Computed values

wolframite-type ScTaO$_{4}$ (P2/c, monoclinic) (-1% uniaxial strain parallel to [010]) was studied in HSE12s+SOC, where its calculated energy band gap equals 6.2 eV. Al2CS (P-4m2) was studied in DFT-HSE06, where its calculated energy band gap equals 1.2 eV. AuPd3 (Pmm2) was studied in EAM (force field), where its V/N equals 15 Å³/atom. ScHf3Ta2 (P-62m) was studied in DFT-PBEsol, where its ρλ figure of merit for c-axis transport equals 12.40 10⁻¹⁶ Ω m².